| formula | system | method | remark | core-level Ti 2p3/2 binding-energy shift (relative to the substrate's own line) [eV] |
|---|---|---|---|---|
| pristine TiN(100) | surface Ti atom (bonded to 5 N, and to O of the adsorbate; 0.5 Å above the adsorbate-free surface's top heavy atom) beside the adsorbed product of the step RuO4 → RuO3* + O*, adsorbed at a surface density of 0.86 × 10¹⁴ per cm² | RPBE ΔSCF on r2SCAN+rVV10 geometries | its lab check passed, but had no case like this; may be in another magnetic state; the product may have lower forms | 0.05 |
| pristine C54 TiSi₂(001) | surface Ti atom (bonded to 8 Si, and to Cl of the adsorbate; level with the adsorbate-free surface's top heavy atom; one of 2 alike) beside intact adsorbed SiHCl3, adsorbed at a surface density of 0.64 × 10¹⁴ per cm² | PBEsol ΔSCF on r2SCAN+rVV10 geometries | its lab check passed, but had no case like this; the thin slab distorts; the surface is metastable, as it has a lower form; at best metastable, as a reacted form is lower | 0.47 |